First-principles data

## Sr2MgPoO6 [C2/m, monoclinic]
HSE06 results
calculated width of the largest electronic gap close to E_F: 2.971 eV
calculated HOMO-LUMO energy gap ΔE_HL: 2.888 eV